First-principles data

monoclinic HfO2 (P21/c), Al on Hf's site next to interstitial Li, in its lowest form at each charge by r2SCAN (remark: not checked against measurements) → transition level ε(1+/0) measured from the VBM 0.01 eV, pressure coefficient of the (+1/0) charge transition level with respect to the valence band edge -1 meV/GPa, pressure coefficient of the (+1/0) transition level relative to the conduction band, as depth below the CBM 6 meV/GPa